Calculated properties

| formula | space group | case | theory | remark | result | measured |
|---|---|---|---|---|---|---|
| SnCoDy | Pnma | - | r2SCAN | 4f moments left out | maximum local magnetic moment 1.62 μB; saturation magnetisation μ_0M_s 0.00 T; magnitude of the spin polarization at the Fermi level 0.00 %; energy gain of the FM state over the most stable alternative spin configuration -60 meV per magnetic atom | - |
| wolframite-type WMgO$_{4}$ | - | - | AMSET without the carriers' screening of phonons (r²SCAN's bands fitted to HSE06's, with spin-orbit coupling) | - | relative contribution of polar optical phonons to electron scattering in the pure crystal at 900 K 99 %; ratio of the maximum n-type power factor along the best axis to the worst-axis power factor at the same carrier concentration (AMSET, 900 K) 7.2; maximum n-type power factor along the best axis at 900 K (AMSET) 3.0 μW/(cm K²); electrical conductivity at an electron concentration of 10¹⁹ cm⁻³ and 900 K (AMSET) 1 S/cm; AMSET-calculated mobility at 900 K for an electron concentration of 10¹⁹ cm⁻³ 0.0 cm2/V·s | - |
| NaMn$_{2}$P$_{3}$O$_{11}$ | C2/c | temperature: 300 | r2SCAN | - | Γ$_{4ph}$/Γ$_{total}$ of heat-carrying phonons at 300 K (r2SCAN, BTE) 18.8 %; Λ at κ$_{cum}$/κ$_{L}$ = 0.5 (r2SCAN phonon BTE, 300 K) 2.7 nm | - |
| NbLuC$_{2}$ | R$\bar{3}$m | - | r2SCAN | - | enthalpy of formation -0.68 eV per atom | - |
| AuPd$_{2}$Ti$_{2}$ | Cmcm | - | r2SCAN | the magnetic order is undecided | magnetization M 0.00 Bohr magnetons per atom | - |
| AlOs$_{5}$Hf$_{4}$(111) | P4/mmm | - | r2SCAN | - | specific surface energy 2.90 J/m² | - |
| Pd$_{6}$PaLi | P4/mmm | - | r²SCAN, from the Fermi surface | - | mean plasma frequency 3.65 eV | - |
| LiNbN2 | Pnma | (010) surface | r2SCAN | - | specific surface energy 0.73 J/m² | - |
| MgGeO$_{3}$ ilmenite | - | - | r2SCAN | - | enthalpy of formation -2.34 eV per atom | MgGeO3 (phase not stated): formation enthalpy = -1208.3 kJ/mol (298 K) |
| Ga$_{3}$K$_{2}$ | I4/mmm | start: r²SCAN | GW (G₀W₀@r²SCAN) | - | calculated E$_{gap}$ 0.87 eV | - |
| Ir$_{3}$Ni(213) | I4/mmm | - | r2SCAN | - | specific surface energy 2.71 J/m² | - |
| α-TaBiO$_{4}$ | - | - | a fit to the RPA's screening (on r²SCAN's bands) | - | inverse range of the dielectric screening 1.35 Å⁻¹ | - |
| NaTl | Cmcm | - | r²SCAN+rVV10 | - | enthalpy of formation -0.11 eV per atom | NaTl (B32, Fd-3m): formation enthalpy = -37.6 kJ/mol, or -0.195 eV/atom |
| Sc$_{6}$As$_{5}$Te | P6$_{3}$/mmc | - | r2SCAN | - | compression modulus 88 GPa | - |
| Cd3ZnS4 | P-43m | (331) surface | r2SCAN | - | specific surface energy 0.62 J/m² | - |
| Re$_{2}$ZnO$_{8}$ | P$\bar{3}$m1 | - | vdW-DF3-opt2 | - | enthalpy of formation -1.71 eV per atom | - |
| MgFeSiO4 | Pnma | - | r²SCAN+U | - | maximum local magnetic moment 3.46 μB; saturation magnetisation μ_0M_s 0.00 T; energy gain of the FM state over the most stable alternative spin configuration -13 meV per magnetic atom | - |
| SnIn$_{2}$ZnO$_{6}$(111) | Ibca | - | r2SCAN | - | specific surface energy 1.01 J/m² | - |
| NaCl-type PaN | - | - | r2SCAN | - | volume per atom 15.1 Å^3/atom | - |
| α-MnO$_{2}$ | - | start: r²SCAN | spin-polarised G₀W₀@r²SCAN | - | energy of the lowest unoccupied d state above the CBM (G0W0 from r2SCAN) 0.00 eV | - |
| In$_{2}$MgCu$_{2}$S$_{5}$ | Cm | - | r²SCAN+rVV10 | - | rigidity modulus 24 GPa; Young's modulus of elasticity 66 GPa | - |
| Ti$_{4}$ScSe$_{8}$ | C2 | - | a learned potential, at 300 K with vibrations, on a structure that the potential relaxed and DFT didn't | - | volume at 300 K from a machine-learned potential including vibrational effects 21.41 Å^3/atom | - |
| LiMgAg3 | P21/m | (010) surface | r2SCAN | - | specific surface energy 0.85 J/m² | - |
| Pt$_{4}$ZrMg | F$\bar{4}$3m | - | r2SCAN | - | density 14.39 g cm⁻³; energy relative to competing phases 266 meV atom⁻¹; cohesive energy per atom 5.80 eV per atom; DOS at the Fermi level 0.58 per eV per atom | - |
| chalcopyrite ZnSiAs$_{2}$ | - | - | Boltzmann equation in r²SCAN | - | coherence fraction κ$_{C}$/(κ$_{P}$ + κ$_{C}$) at 300 K from r2SCAN BTE calculations 0.72 %; κ$_{L}$,max/κ$_{L}$,min at 300 K (r2SCAN, BTE) 1.08; lattice thermal conductivity along the least conductive direction at 300 K (BTE, r2SCAN) 20.80 W m-1 K-1; average phonon broadening relative to mode frequency at 300 K from the BTE with the r2SCAN functional 0.46 %; BTE-calculated mean phonon thermal conductivity κ$_{ph}$ at 300 K using the r²SCAN functional 21.95 W m-1 K-1 | thermal conductivity = 14 W/(m K) (298 K) |
| TaInCa$_{2}$O$_{6}$ | R3 | - | r2SCAN | - | magnetization M 0.00 Bohr magnetons per atom | - |
| Mg5NiO6 | C2/m | - | r2SCAN | - | enthalpy of formation -2.67 eV per atom | - |
| AlAg$_{2}$BS$_{4}$ | I$\bar{4}$ | - | r2SCAN | - | effective hole mass m$_{h}$* along the direction of largest mass 2.26 mₑ; separation ΔE between the top valence band and the next lower band at the hole band edge 0.58 eV; smallest energy separation to the next band among states near the valence band maximum 0.37 eV; splitting between the spin-up and spin-down valence band maxima 0.00 eV | - |
| ErNiGa₄ | Cmcm | - | r2SCAN | - | compression modulus 102 GPa | - |
| Sr$_{3}$Ge$_{2}$O$_{7}$ | I4/mmm | - | r²SCANh | - | volume per atom 12.0 Å^3/atom | - |
| ordered MgSnAs$_{1.5}$P$_{0.5}$ | C2 | - | HSE06 | - | calculated E$_{gap}$ 1.44 eV | - |
| Mo$_{3}$Si$_{4}$ | I$\bar{4}$3d | - | r2SCAN | - | enthalpy of formation 0.08 eV per atom | - |